Computed values

Within r2SCAN+U, at 300 K with vibrations, Ca1 Mn1 Ni1 O4 in Pmc2_1, #26 is found to have a finite-temperature volume V at 300 K (r²SCAN+U, vibrations included) of 10.25 Å3/atom.